Crystal, Space group, Method, Permittivity at 633 nm (ε1), Permittivity at 633 nm (ε2)
rhombohedral ScMgBi2, R3m, r2SCAN+rVV10, 6.8, 18